Simulation summary

Calculations on Sr₂PdH₄ (I4/mmm, #139) with LDA yield an E_f of -0.66 eV atom⁻¹.